Computed values

- DyTi₂In₄ (I4/mmm, tetragonal): PET-OMat-S (machine-learned potential) volume 22.0 Å³/atom
- Nb₆Cr₇ (R-3m, rhombohedral), (10-11) slab, 12.5 Å film: PBEsol density of states within about 0.2 eV of the Fermi level 1.176 states/eV per atom
- Ni₃Cu₂Ga (Cmmm, orthorhombic), neutral gallium antisite on the copper site (Ga(Cu)), 36-atom cell: r²SCAN mean outward shift of the defect site's first shell of neighbours 0.010 Å, largest shift of a host atom 0.074 Å
- NaO3Cl (P213), (110) surface, 9.3 Å film: r2SCAN+D3(BJ) computed smallest direct gap 5.673 eV
- VW₄Si₁₀ (Fmmm, orthorhombic), neutral silicon vacancy (Vac(Si)) (next to 5 Si, 1 V and 4 W), 45-atom cell, from the pure elements: r²SCAN formation energy 2.82 eV
- In3GaN2As2 (Amm2), neutral In vacancy (site 1 of 2), 32-atom cell: LDA density of states within about 0.4 eV of the Fermi level 0.295 states/eV per atom
- TaWMo₂C₄ (P3m1, trigonal), (11-20) slab, 5.8 Å film: r²SCAN work function 4.25 eV
- Sr₃In₂As₄ (C2/m, monoclinic): PBEsol lowest optical phonon at the zone centre (negative if imaginary) 54.80 cm⁻¹
- Ti₄RhPd (P4/mmm, tetragonal): r2SCAN+D3(BJ)-ATM density of states within about 0.2 eV of the Fermi level 0.617 states/eV per atom
- CsSnS₃, film, in (110) orientation,, about 7 Å thick: r²SCAN electron affinity 2.87 eV
- Hf2Mo3Ge4 (P21/c): HSE06 computed band gap 0.00 eV
- V₁₂AuSi₃ (Pmmm, orthorhombic): SG4 density of states within about 0.4 eV of the Fermi level 1.212 states/eV per atom
- TiCu3Al2 (P63/mmc), (10-10) surface, 3.5 Å film: r2SCAN+rVV10 work function 4.35 eV
- HfIrIn (P-62m, hexagonal), (10-10) slab, 22.1 Å film: r²SCAN mean distance to the nearest neighbour 2.718 Å, distance between the film's outermost nuclei 21.13 Å, shortest distance between two atoms 2.558 Å
- AuCuSn₂ (P1, triclinic), germanium incorporated on the tin sublattice (Ge(Sn)) (site 3 of 6), 1 in 12: PET-MAD-S 1.6 (machine-learned potential) (remark: doubtful) substitution energy 0.49 eV
- Co₄Cu₃ (R-3m, rhombohedral), (11-20) slab, 3.7 Å film: r²SCAN computed band gap 0.00 eV
- HfZr₃Sn₂N₂ (P3m1, trigonal), titanium incorporated on the zirconium sublattice (Ti(Zr)) (site 1 of 3), 1 in 12: r2SCAN+SOC substitution energy 0.27 eV
- SnZrPtSTe₄Se (Cm, monoclinic): PBEsol volume 25.9 Å³/atom
- Pt₃Ag (I4/mmm, tetragonal): HLE17 density of states within about 0.4 eV of the Fermi level 1.042 states/eV per atom
- LiLa2TaO6 (R-3), (11-20) surface, 5.7 Å film: HISS+SOC (remark: doubtful: it includes the strain energy of another functional's geometry) surface energy 1.08 J/m2
- Nb₃Mo₂Ru (Cmmm, orthorhombic): HISS density of states within about 0.4 eV of the Fermi level 0.423 states/eV per atom
- MgNbRuAl (F-43m), (110) surface, 8.8 Å film: HSE06 computed band gap 0.00 eV
- CaIrNiP₂ (I-4m2, tetragonal), arsenic incorporated on the phosphorus sublattice (As(P)), 1 in 10: PBEsol+DMFT largest lasting moment of a d shell in the paramagnet 0.104 μB, largest instantaneous moment of a d shell 0.983 μB
- CoPdP (P4/nmm, tetragonal), manganese incorporated on the cobalt sublattice (Mn(Co)), 1 in 8: r²SCAN density of states within about 0.4 eV of the Fermi level 0.369 states/eV per atom